Calculated properties

alpha-quartz SiO2, substitutional gallium impurity at the silicon site (GaSi), charge +1, spin 1, about C1 symmetry, nucleus: O with 2 Si at 1.59 to 1.64 Å, 2.56 Å from the atom with the most spin by r2SCAN on HSE06 geometries (remark: HSE06, which gave the structure, may spread the hole too far; in a test radical the isotropic part was over 25% off the all-electron value) -> isotropic hyperfine parameter a for ¹⁷O -2.21 MHz, anisotropic ¹⁷O hyperfine coupling constant b (A∥ = a + 2b) -4.90 MHz
monoclinic HfO2 (P21/c), substitutional manganese impurity at the hafnium site (MnHf), charge -1, spin 2, about C1 symmetry, nucleus: O with 1 Mn at 1.93 Å and 2 Hf at 2.04 to 2.05 Å, 1.93 Å from the atom with the most spin by r2SCAN on HSE06 geometries (remark: in a test radical the isotropic part was over 25% off the all-electron value) -> isotropic hyperfine parameter a for ¹⁷O -1.60 MHz, anisotropic ¹⁷O hyperfine coupling constant b (A∥ = a + 2b) 1.88 MHz